Simulation summary

We ran GGA-PBEsol on a nanosheet of Al<sub>4</sub>TeSe<sub>2</sub>S (uniaxial strain of +1% in the sheet plane, transverse to the shortest primitive vector) (remark: without LO-TO splitting) and found that its highest phonon wavenumber at q = 0 (without LO–TO splitting) is 454 cm^-1.
When 4H-silicon carbide (No. 186) is calculated with DFT-LDA, the calculated VBM–CBM gap is 2.27 eV. In experiments on it, the band gap is 3.28 eV (4H, 300 K).
We ran DFT-LDA on Ag<sub>3</sub>SeS<sub>2</sub> (No. 123) and found that its calculated VBM–CBM gap is 0.00 eV.
When In<sub>2</sub>Ga<sub>4</sub>AlP<sub>7</sub> (No. 44) is calculated with GGA-PBEsol, the electron effective mass is 0.28 mₑ.
We ran PET-OMAD-S (machine-learned potential) on L12 LaPb3 (Pm-3m) (-2% biaxial strain in the (001) plane) and found that its total energy per atom referenced to zero strain is 1.353 meV per atom and its ⟨σ<sub>∥</sub>⟩ (tension positive) is -0.398 GPa.
When TaSnC<sub>2</sub> (No. 115) is calculated with r²SCAN (remark: doubtful: it includes the strain energy of another functional's geometry), the E<sub>form</sub> is 0.44 eV atom⁻¹.
We ran r²SCAN on Pb2HfRuO6 (P4/mmm) (remark: doubtful) and found that its electronic density of states near the Fermi level (within about 0.2 eV) is 0.221 states/eV per atom, its electron spin polarization in an energy window around E<sub>F</sub> is -89.02 % and its highest spin magnetic moment among all atomic sites is 1.181 μB.
When S4VW (P-6m2, #187) is calculated with SCAN, the electronic density of states near the Fermi level (within about 0.2 eV) is 0.137 states/eV per atom, the electron spin polarization in an energy window around E<sub>F</sub> is -57.37 % and the highest spin magnetic moment among all atomic sites is 0.966 μB.